When tetragonal LiErO2 is calculated with r2SCAN meta-GGA, the m_e* in the ab plane is 0.55 m0 and the electron m* (∥ c) is 0.36 m0. When CoS6F2 in P-1 is calculated with r2SCAN+rVV10, the effective mass of electrons at an angle of 20° to the crystallographic b axis is 8.4 m0 and the conduction-band effective mass at 10° from the normal to the (001) plane is 37 m0. When ScInSnCl6 in P312 is calculated with r2SCAN+rVV10, the m_e* in the ab plane is 11 m0 and the electron m* (∥ c) is 3.2 m0. When TlPbVO5 in C2/c is calculated with r2SCAN meta-GGA, the m_e* (6° from [001]) is 0.50 m0, the conduction-band effective mass along b is 1.5 m0 and the effective mass of electrons at an angle of 6° to the normal of the (100) plane is 2.0 m0. When Fr2RbF3 in Immm is calculated with r2SCAN meta-GGA, the m_e*[100] is 0.36 m0, the conduction-band effective mass along b is 0.39 m0 and the electron m* (∥ c) is 0.39 m0. When C7H10B2O5 in P-1 is calculated with r2SCAN+rVV10, the m_e* at 2° from a is 1.8 m0 and the electron effective mass m* along a direction tilted 12° from the reciprocal axis b* is 12 m0. We ran r2SCAN+rVV10 on C10H18CaO5 in P-1 and found that its effective mass of electrons at an angle of 3° to the crystallographic b axis is 5.7 m0 and its effective mass of electrons at an angle of 8° to the normal of the (100) plane is 28 m0. When Li2MnSnS4 in Pc is calculated with r2SCAN meta-GGA, the conduction-band effective mass at 9° from the normal to the (001) plane is 0.83 m0, the m_e* at 9° from a is 3.4 m0 and the conduction-band effective mass along b is 4.0 m0. We ran r2SCAN meta-GGA on AgVF6 in R-3m and found that its m_e* in the ab plane is 13 m0 and its electron m* (∥ c) is 16 m0. When Cs4BeBi2 in R-3m is calculated with r2SCAN+rVV10, the m_e* in the ab plane is 0.31 m0 and the electron m* (∥ c) is 0.26 m0. We ran r2SCAN meta-GGA on Cu2CoSnSe4 in I-4 and found that its m_e* in the ab plane is 0.35 m0 and its electron m* (∥ c) is 0.49 m0. We ran r2SCAN+rVV10 on NaInPaCl6 in P-31c and found that its m_e* in the ab plane is 31 m0. When NaScAs2O7 in C2 is calculated with r2SCAN meta-GGA, the m_e* (4° from [10−1]) is 0.46 m0, the m_e* (17° from [101]) is 0.58 m0 and the conduction-band effective mass along b is 0.75 m0. We ran r2SCAN meta-GGA on Rb3Ba2PaO6 in C2/m and found that its conduction-band effective mass along b is 3.2 m0, its effective mass of electrons at an angle of 6° to the normal of the (100) plane is 3.9 m0 and its m_e* (6° from [001]) is 5.2 m0. We ran r2SCAN+rVV10 on LaMnInSe3 in P2_1/m and found that its conduction-band effective mass along b is 1.4 m0, its m_e*[100] is 2.2 m0 and its electron effective mass perpendicular to the ab plane is 5.1 m0. We ran r2SCAN meta-GGA on SrAl2(P2O7)2 in P-1 and found that its m_e* at 8° from a is 0.55 m0, its electron effective mass m* along a direction tilted 12° from the reciprocal axis b* is 0.66 m0 and its conduction-band effective mass at 10° from the normal to the (001) plane is 0.79 m0. We ran r2SCAN+rVV10 on NbO2Cl in Pnma and found that its electron m* (∥ c) is 0.43 m0, its conduction-band effective mass along b is 1.1 m0 and its m_e*[100] is 18 m0. We ran r2SCAN+U on Li3FeIrO5 in P-1 and found that its conduction-band effective mass at 22° from the normal to the (001) plane is 24 m0. When Na4CaGe2Se6 in C2 is calculated with r2SCAN+rVV10, the m_e* (8° from [101]) is 0.46 m0, the conduction-band effective mass along b is 0.58 m0 and the effective mass of electrons in the [10−1] direction is 3.7 m0. We ran r2SCAN meta-GGA on BaTiSi3O9 in P-6c2 and found that its electron m* (∥ c) is 2.1 m0. When Li2BaSrAsP in P3m1 is calculated with r2SCAN meta-GGA, the m_e* in the ab plane is 0.40 m0 and the electron m* (∥ c) is 2.6 m0. When Ag3SiP7 in P2_1/m is calculated with r2SCAN meta-GGA, the conduction-band effective mass at 6° from the normal to the (001) plane is 0.30 m0, the conduction-band effective mass along b is 0.42 m0 and the m_e* at 6° from a is 0.82 m0. When NiGa2MoO6 in C2/c is calculated with r2SCAN+U, the conduction-band effective mass at 6° from the normal to the (001) plane is 7.3 m0, the m_e* at 6° from a is 21 m0 and the conduction-band effective mass along b is 28 m0. When RbNaTiS3 in Cmcm is calculated with r2SCAN+rVV10, the electron m* (∥ c) is 0.45 m0, the m_e*[100] is 0.96 m0 and the conduction-band effective mass along b is 10 m0. When Rb2PbCd2Se4 in C2/m is calculated with r2SCAN+rVV10, the conduction-band effective mass along b is 0.26 m0, the m_e* (21° from [001]) is 0.54 m0 and the m_e* (11° from [101]) is 0.96 m0. When C18H13AuFP in P-1 is calculated with r2SCAN+rVV10, the m_e* (18° from [1−11]) is 1.8 m0, the m_e* (23° from [11−1]) is 2.4 m0 and the electron effective mass m* along a direction tilted 17° from the reciprocal axis b* is 4.4 m0. We ran r2SCAN+U on CaNiFeO(PO4)2 in Pnma and found that its electron m* (∥ c) is 2.1 m0, its conduction-band effective mass along b is 3.0 m0 and its m_e*[100] is 26 m0. We ran r2SCAN meta-GGA on AgPaVS4 in Imma and found that its conduction-band effective mass along b is 3.1 m0, its m_e*[100] is 5.9 m0 and its electron m* (∥ c) is 15 m0. We ran r2SCAN+U on AgMn(PO4)2 in C2/m and found that its conduction-band effective mass at 5° from the normal to the (001) plane is 1.2 m0, its conduction-band effective mass along b is 1.6 m0 and its m_e* at 5° from a is 2.2 m0. When KBeCrS3 in Cmcm is calculated with r2SCAN meta-GGA, the electron m* (∥ c) is 0.36 m0 and the m_e*[100] is 4.8 m0. We ran r2SCAN+rVV10 on C4H16N2O8S2Zn in C2/m and found that its conduction-band effective mass along b is 0.57 m0, its effective mass of electrons at an angle of 3° to the normal of the (100) plane is 0.79 m0 and its m_e* (3° from [001]) is 0.90 m0. When Cs3TlTe2O8 in P-3m1 is calculated with r2SCAN meta-GGA, the m_e* in the ab plane is 0.58 m0 and the electron m* (∥ c) is 1.7 m0.